{"formula": "Ar at the Σ5 (310)[001] symmetric tilt grain boundary in bcc Mo", "case": "one solute atom per 0.78 nm²", "xc": "DFT-PBEsol", "remark": "the same calculation in r2SCAN missed its lab check", "solute segregation energy to the lowest-energy site from a substitutional site in bulk Mo (negative if bound) [eV]": -1.50}
{"formula": "Co at the coincidence interface of Mo(110) with Si-terminated 3C-SiC(111)", "case": "substituting for Mo 3.2 Å from the interface plane, one solute atom per 0.84 nm², matched at 6:5 surface cells, rotated by 19.5°, SiC strained by 2.3% and 0.2%", "xc": "DFT-r2SCAN", "remark": "not checked against measurements; an idealized interface, with no sites tried inside the SiC", "energy change on moving the solute from a substitutional site in bulk Mo to the segregation site [eV]": -0.39}
{"formula": "Ru segregant at the Ta-terminated Mo(110)/WC-type TaN(0001) coincidence interface", "case": "one solute atom per 1.05 nm², matched at 15:14 surface cells, rotated by 0.4°, TaN strained by 1.4% and -0.7%", "xc": "DFT-PBEsol", "remark": "not checked against measurements; an idealized interface, with no sites tried inside the TaN", "solute segregation energy to the lowest-energy site from a substitutional site in bulk Mo (negative if bound) [eV]": -0.58}
{"formula": "Ta impurity at the coincidence interface of (110)-oriented Mo and (0001)-oriented Ti", "case": "substituting on the most open Mo site, one solute atom per 1.05 nm², matched at 15:14 surface cells, rotated by 0.4°, Ti strained by 1.4% and -0.6%", "xc": "DFT-r2SCAN", "remark": "not checked against measurements; an idealized interface, with no sites tried inside the Ti; the partner has distorted", "energy change on moving the solute from a substitutional site in bulk Mo to the segregation site [eV]": 0.26}
{"formula": "S at the coincidence interface of Mo(110) with N-terminated wurtzite AlN(000-1)", "case": "one solute atom per 0.84 nm², matched at 6:5 surface cells, rotated by 19.5°, AlN strained by 1.4% and -0.6%", "xc": "DFT-PBEsol", "remark": "not checked against measurements; an idealized interface, with no sites tried inside the AlN", "solute segregation energy to the lowest-energy site from a substitutional site in bulk Mo (negative if bound) [eV]": -2.16}
{"formula": "Cl solute at the Mo(110)∥BLG coincidence-lattice interface", "case": "one solute atom per 1.12 nm², matched at 16:22 surface cells, rotated by 6.2°, graphene strained by -0.1% and -2.6%", "xc": "r2SCAN+rVV10", "remark": "not checked against measurements; an idealized interface, with no sites tried inside the graphene; a lower, rearranged form isn't counted", "solute segregation energy to the lowest-energy site from a substitutional site in bulk Mo (negative if bound) [eV]": -3.56}
{"formula": "interfacial Br at coincident Mo(001)/TiN(001)", "case": "one solute atom per 0.79 nm², matched at 8:9 surface cells, rotated by 45°, TiN strained by -0.7% and -0.7%", "xc": "DFT-PBEsol", "remark": "not checked against measurements; an idealized interface, with no sites tried inside the TiN", "solute segregation energy to the lowest-energy site from a substitutional site in bulk Mo (negative if bound) [eV]": -2.44}
{"formula": "Ag at the coincidence interface of Mo(110) with O-terminated α-quartz SiO2(0001)", "case": "one solute atom per 1.19 nm², matched at 17:6 surface cells, rotated by 4.7°, SiO2 strained by -0.9% and -4.3%", "xc": "DFT-r2SCAN", "remark": "not checked against measurements; an idealized interface, with no sites tried inside the SiO2; the partner has distorted", "solute segregation energy to the lowest-energy site from a substitutional site in bulk Mo (negative if bound) [eV]": -1.82}